Q: What does RPBE on r2SCAN+rVV10 geometries give for a shorted FeCAP made of (001)-oriented Pca21 Hf<sub>0.5</sub>Zr<sub>0.5</sub>O<sub>2</sub> and (111)-oriented, titanium-terminated TiN electrodes (8 cation planes thick, ordered alloy, rock-salt TiN strained to fit the film, abrupt single-domain model, polarization counted from cubic fluorite, with Zr in place of all the outermost cations at its top interface, at the top electrode) (remark: the same calculation in r2SCAN+rVV10 missed its lab check; electrons in the film probably pin an interface's barrier; includes any change in the interface's bonding)?
A: The change in the electron barrier on polarization switching (pointing away from the electrode minus toward it) is 0.56 eV.

Task: estimate the RPBE//rev-vdW-DF2 result for Ni(CH2CHCH2)Cp adsorbed on Ni-terminated δ-Ni2Si(100) (axes b < a < c) precovered with 4.8 I per nm² (simulation cell of 1.05 nm² in the surface plane) (remark: the same calculation in rev-vdW-DF2 missed its lab check on clean surfaces; it binds differently on the clean surface).
Answer: change in adsorption energy from the clean surface (positive if weaker) 1.92 eV

Q: What does rev-vdW-DF2 give for the reaction Al(MeCp)Cl2* → Al(MeCp)Cl* + Cl* on Al-terminated D023-ZrAl3(110)?
A: The Al-Cl distance in the transition state (breaking bond) is 3.22 Å, the magnitude of the transition state's imaginary frequency (rigid slab) is 40 cm-1, the net Bader charge on the adsorbate in the transition state is -1.47 e and the zero-point correction to the forward barrier is -0.01 eV.

Q: What does r2SCAN+rVV10 give for EtSH adsorbed on bare Ge(111), with adatoms and rest atoms (2×2) (molecularly adsorbed at 0.60 per nm²) (remark: this method missed its lab check; a bond of the surface opens)?
A: The adsorption energy (negative if bound) is -0.61 eV.

Task: estimate the r2SCAN meta-GGA result for an O atom (bonded to 2 In, 1 Ga and 1 Zn; 2.52 Å from the defect) at interstitial H (charge -1; as H on metal; nearest metals In at 1.9 Å, In at 2.2 Å, Ga at 2.9 Å, Zn at 2.9 Å and In at 3.1 Å) in amorphous In-Ga-Zn-O (In:Ga:Zn = 10:1:1) (remark: such values missed their lab check; a learned potential made the glass; usually not the lowest form at this charge).
Answer: quadrupole coupling C_Q of ¹⁷O 2.79 MHz and field-gradient asymmetry η 0.52

Task: estimate the ωB97M-V//ωB97X-D3(BJ) result for the gas-phase dissociative ionization e⁻ + As(NH2)(NHtBu)2 → As(NH2)(NHtBu) + NHtBu⁺ (rearranged) + 2 e⁻ (remark: not checked against measurements).
Answer: thermochemical threshold energy at 0 K 7.68 eV

Q: What does HSE06 hybrid DFT give for vanadium at the Al position in ordered Ga<sub>0.875</sub>Al<sub>0.125</sub>As [F-43m, no. 216] (ordered phase of the alloy) (remark: this method missed its lab check on levels)?
A: The emission width at 300 K (hole capture at charge -1) is 0.22 eV.

Q: What does ωB97M-V//ωB97X-D3(BJ) give for the product complex of the gas-phase ligand exchange Rh(C2H4)2(acac) + SiH3N(CH3)2 → Rh(N(CH3)2)(C2H4)2 + SiH3OC(CH3)(CHC(CH3)(O)) (singlet; acac: acetylacetonate) (remark: not checked against measurements)?
A: The enthalpy at 298 K relative to the separated reactants is -15.2 kJ/mol.

Q: What does r2SCAN+rVV10 give for the etch step *Si + *NH2 + HBr(g) → *Si-Br + NH3(g) (HBr turning NH2 into NH3; once the site has reacted with 2 HBr) on bare β-Si3N4(0001) (1.50 nm² cell) (remark: the surface is metastable, as it has a lower form)?
A: The highest occupied level of the slab (before the step, relative to vacuum) is -6.04 eV, the lowest unoccupied level of the slab (before the step, relative to vacuum) is -3.45 eV, the change in the cell's outward dipole (at the transition state, from the surface before the step) is 0.25 e Å and the Hirshfeld charge of the reacting N atom (at the transition state) is -0.28 e.

Q: What does HSE06 on r2SCAN+rVV10 geometries give for a parallel bilayer of GaSe in AbbA BccB stacking (under a vertical pressure of 1 GPa, sites lettered from the bottom, anions in capitals) (remark: not checked against measurements)?
A: The theoretical band gap is 2.38 eV.

Task: estimate the optB88-vdW//rev-vdW-DF2 result for HCOOH* → COOH* + H* on acac-precovered Mo(110) (2.3 acac/nm²) (1.75 nm² cell, acac: acetylacetonate) (remark: the same calculation in rev-vdW-DF2 missed its lab check on clean surfaces' barriers; the layer has a lower arrangement that the search missed; the saddle is mainly another motion than the bond's breaking; the clean surface's cell may differ in width).
Answer: energy of the transition state less that on the clean surface, both relative to the gas 0.20 eV

Q: What does ωB97M-V/SMD//B3LYP-D4 give for scission of the Hf–O linkage in Hf(OH)<sub>3</sub>–OY(OH)<sub>2</sub>(H<sub>2</sub>O) (cluster representing doped or mixed HfO<sub>2</sub>) by H<sub>2</sub>O<sub>2</sub> in water, with no O–O cleavage of the etchant (microsolvated by 3 extra waters, 1 mol/L etchant, metal binds the entering ligand first) (remark: this method missed its lab check; the metal has fewer neighbors than in many solids, so may react far more easily than its film; the metal may hold too few waters; ωB97M-V's barriers on metals are below measured ones; forms with a further bridge, which can be much lower, were left out)?
A: The Gibbs energy barrier at 25 °C (largest rise from the reactants or any minimum reached first) is 61.4 kJ/mol and the log10 of the Eyring rate per bond in s⁻¹ (25 °C, 1 mol/L of etchant) is 2.0.

Task: estimate the HSE06 hybrid DFT result for Ti at the Hf position complexed with Zr at the Hf position (Ti<sub>Hf</sub>–Zr<sub>Hf</sub>) in HfO<sub>2</sub> [Pca2<sub>1</sub>, no. 29] (charge -2, spin 1, about C1 symmetry, nucleus: Zr with 7 O at 2.03 to 2.35 Å, part of the defect, 3.67 Å from the atom with the most spin) (remark: hardly checked against measurements for such a metal; the isotropic part is numerically unsure by about 3 MHz; the electron may be partly the host's own; the isotropic part lacks core polarization).
Answer: principal ⁹¹Zr hyperfine value (smallest in size) 0.93 MHz, principal ⁹¹Zr hyperfine value (middle in size) 1.34 MHz and principal ⁹¹Zr hyperfine value (largest in size) 1.61 MHz

Q: What does GGA-PBEsol give for the band of the rock of CH2 bonded to C and N (mixed with the rock of CH3 bonded to C; one mode per cell) at the reacting site after the step (O)2Hf(NEtMe)2* + H2O → (O)2Hf(NEtMe)(OH)* + HNEtMe (earlier: Hf(NEtMe)4 binds at O-H and loses NEtMe as HNEtMe, then the grafted group loses NEtMe as HNEtMe to another O-H) on amorphous SiO<sub>2</sub> surface with 4.1 OH groups per nm² (lateral cell size 1.5 nm²) (remark: not checked against measurements; one small patch, and a learned potential made the glass; the product may have lower forms)?
A: The infrared intensity (per cell, field normal to the surface) is 0.1 km/mol.

Q: What does TASK give for interstitial F atom in the vicinity of the a-Al<sub>2</sub>O<sub>3</sub>/a-InGaZn<sub>4</sub>O<sub>7</sub> interface (interface 1, depth 0.1 Å into a-Al<sub>2</sub>O<sub>3</sub>, CN(Al) = 1 and CN(Zn) = 1 for charge +1, CN(Al) = 2 for charge -1) (remark: one site in one model; one charge is only metastable; the glass itself may hold the carrier; includes a wider rearrangement of the stack; involves a charge at which the stack's own anions bond to each other; the defect moves or rebonds away from this site; not converged with the cell's size; the same calculation in HSE06 missed its lab check)?
A: The transition level above valence band of amorphous InGaZn4O7 (+1/0) is -0.27 eV and the transition level above valence band of amorphous InGaZn4O7 (+1/-1) is -0.32 eV.

Task: estimate the LAK on r2SCAN geometries result for heavily selenium-doped InN (P63mc, 6.25% of the nitrogen replaced, 2.0×10²¹ dopant atoms/cm³) (neutral dopants in a periodic supercell, undoped r2SCAN lattice parameters, without SOC) (remark: not checked against measurements).
Answer: Fermi level above the conduction band edge (undoped host with as many electrons in rigid bands) 2.016 eV and density of states at the Fermi level (undoped host with as many electrons in rigid bands) 2.9e+21 per eV per cm³

Task: estimate the ωB97M-V/C-PCM//B3LYP-D4 result for the aqueous cleavage of the Si-Si bond of SiH(SiH3)2-SiH3 (a cluster model of silicon) by HF (4 further explicit waters, etchant at 1 mol/L, an alternative to the lowest path found, direct path with no adduct) (remark: this method missed its lab check).
Answer: Gibbs energy barrier at 25 °C (largest rise from the reactants or any minimum reached first) 133.7 kJ/mol

Q: What does transition-state theory on r2SCAN+rVV10 give for the ligand transfer F* + SiF3Cl → Cl* + SiF4, which hands Cl to a top Zn atom (originally bonded to 4 F and 1 O) on fluorinated (10-10) facet of wurtzite-phase ZnO carrying 11.9 F per square nanometre (lateral cell area of 1.34 nm²) (remark: this method missed its lab check on barriers; a higher saddle may lie on the way; other bonds change too; the saddle covers only a later part of the step; the saddle may be that of another motion; the surface is metastable, as it has a lower form)?
A: The log10 of the rate of crossing the barrier in s⁻¹ (from the gas at 1 Torr, per free site, 150 °C) is 4.2, the log10 of the rate of crossing the barrier in s⁻¹ (from the gas at 1 Torr, per free site, 250 °C) is 3.2, the log10 of the rate of crossing the barrier in s⁻¹ (from the gas at 1 Torr, per free site, 350 °C) is 2.5, the log10 of the rate constant of crossing the barrier in s⁻¹ (from an intermediate, 150 °C) is 5.5, the log10 of the rate constant of crossing the barrier in s⁻¹ (from an intermediate, 250 °C) is 7.1 and the log10 of the rate constant of crossing the barrier in s⁻¹ (from an intermediate, 350 °C) is 8.1.

Q: What does r2SCAN+rVV10 give for a bilayer of H-WSTe (S-W-Te from the bottom) sliding from AbA BaB to AbA CbC stacking (stacking notation starts at the bottom, capitals mark anions) (remark: not checked against measurements)?
A: The magnitude of the electrostatic potential step across a lone H-WSTe layer on this lattice is 1.459 V.

Q: What does r2SCAN meta-GGA give for Ta at the Al position (Ta<sub>Al</sub>) in zinc-blende AlP [F-43m, no. 216] (net charge +2 e)?
A: The on-site force constant of Ta (in any direction) is 19.4 eV/Å².

Q: What does HSE06 on r2SCAN geometries give for an O atom (bonded to 3 In; 3.27 Å from the defect) at an O vacancy (charge 0; the missing O was bonded to 3 In and 1 Ga; nearest metals Ga at 1.6 Å, In at 2.1 Å, In at 2.6 Å, In at 2.6 Å and Ga at 3.6 Å) in amorphous oxide of In and Ga in the atomic ratio 1:1 (remark: such values missed their lab check; a learned potential made the glass)?
A: The quadrupole coupling C_Q of ¹⁷O is 4.55 MHz.

Q: What does HSE06 hybrid DFT give for a vacancy of S beside a vacancy of S across the layer in free-standing monolayer SnS (puckered) (remark: a charge is only barely stable; such values missed their lab check)?
A: The transition level above valence band (0/-1) is 1.63 eV, the transition level below conduction band (0/-1) is 0.60 eV and the transition level relative to the vacuum level (0/-1) is -3.58 eV.

Task: estimate the HISS result for interstitial C close to the interfaces between SiO<sub>2</sub> and both polar basal faces of 4H-SiC (model 3) (0.9 Å into the amorphous SiO2 from interface 1, the Si face, (0001), of 4H-SiC against SiO2, bonded to 1 C + 1 H at charge +2, bonded to 1 C + 1 H + 1 Si at charge -2) (remark: one site in one model; shallow levels aren't counted; the defect moves or rebonds away from this site).
Answer: stable charge with the Fermi level at the VBM of 4H-SiC 2 e and stable charge with the Fermi level at the CBM of 4H-SiC 0.00 e

Q: What does HSE06 on r2SCAN geometries give for a Zn atom (bonded to 5 O; to 4 O without the defect; 2.50 Å from the defect) at an O vacancy holding two H (charge +2; as one H on metal and a hydroxyl; the missing O was bonded to 1 Ga and 3 Zn; nearest metals Zn at 1.8 Å, Zn at 1.9 Å, Ga at 2.2 Å, Zn at 2.9 Å and Ga at 3.3 Å) in amorphous In-Ga-Zn oxide (In:Ga:Zn = 1:3:2) (remark: such values missed their lab check; a learned potential made the glass)?
A: The quadrupole coupling C_Q of ⁶⁷Zn is -9.3 MHz.

Task: estimate the HSE06 hybrid DFT result for K at an interstitial site (K<sub>i</sub>) in wurtzite CdS [P6<sub>3</sub>mc, no. 186] (using elemental reference phases for the atomic chemical potentials) (remark: a lower state may be missing; not checked against measurements).
Answer: formation energy with Fermi level in mid gap -0.35 eV, most stable charge with Fermi level in mid gap 1 e and formation energy with Fermi level at valence band top (charge +1) -1.47 eV

Task: estimate the RPBE on r2SCAN geometries result for a PKA on the Al sublattice of AlSb [F-43m, no. 216] (primary knock-on atom with 4 bonds to Sb, initial kinetic energy 9.95 eV, directed along [-1 1 0.2], 43° from head-on with a bonded neighbor, aimed 0.6 Å wide of the Al atom 4.3 Å ahead, one 144-atom simulation at 0 K) (remark: not checked against measurements).
Answer: potential energy over the perfect crystal's (at the trajectory's highest frame) 7.20 eV

Q: What does r2SCAN meta-GGA give for migration of the Br interstitial in WN [Pm-3m, no. 221] (kick-out configuration with Br in place of N at the energy minimum, taken at the highest saddle for 3D migration, with 5 N and 2 W around Br)?
A: The Bader charge of Br is 0.04 e and the Bader volume of Br is 12.8 Å³.

Task: estimate the B2GP-PLYP-D3(BJ)//ωB97X-D3(BJ) result for the gas-phase reaction LaCl<sub>3</sub>(py) + e⁻ → LaCl<sub>2</sub>(py)⁻ + Cl (py: pyridine) (remark: not checked against measurements).
Answer: thermochemical threshold energy at 0 K 3.21 eV

Task: estimate the TASK result for interstitial O atom in the vicinity of the a-HfO<sub>2</sub>/a-In<sub>2</sub>O<sub>3</sub> interface (3.1 Å inside a-HfO<sub>2</sub> from interface 1, Hf coordination number 3 (q = 0) and 3 (q = -2)) (remark: one site in one model; one charge is only metastable; includes a wider rearrangement of the stack; the defect moves or rebonds away from this site; not converged with the cell's size; its depth differs with its charge; the same calculation in HSE06 missed its lab check).
Answer: transition level above valence band of amorphous In2O3 (-1/-2) -0.01 eV

Q: What does HSE06 on r2SCAN geometries give for an O atom (bonded to 1 In and 2 Zn; 2.95 Å from the defect) at an O vacancy holding one H (charge +1; as H on metal; the missing O was bonded to 1 In and 3 Zn; nearest metals Zn at 2.0 Å, Zn at 2.1 Å, In at 2.4 Å, Zn at 2.8 Å and Zn at 3.4 Å) in amorphous oxide of In and Zn in the atomic ratio 1:3 (remark: such values missed their lab check; a learned potential made the glass; the sign means little, as η is near 1)?
A: The quadrupole coupling C_Q of ¹⁷O is -3.95 MHz.

Task: estimate the optB88-vdW//rev-vdW-DF2 result for the reaction Zr(CH3)2Cp2* → Zr(cyclo[CCHCHCHCH])(CH3)2(Cp)* + H* on Si-terminated ZrSi2(021) (axes c < a < b) (remark: this method puts whole depositions too far uphill).
Answer: reaction energy (each species adsorbed separately) -0.67 eV

Q: What does B3LYP-D4/C-PCM give for the transition state in the aqueous cleavage of the Si-H bond of Si(OSiH3)(SiH3)2-H (a cluster model of silicon's native oxide) by acid hydrolysis with H3O⁺ (3 further explicit waters, etchant at 1 mol/L, direct path with no adduct; at this point: Si-O forms, Si-H breaks and 3 H transfers) (remark: a structure keeps a stray imaginary mode)?
A: The Si-H distance (bond to the leaving group) is 1.759 Å, the magnitude of the imaginary frequency is 681 cm-1, the Si-O distance (forming bond) is 1.944 Å and the angle between the forming bond and the bond to the leaving group is 175 degrees.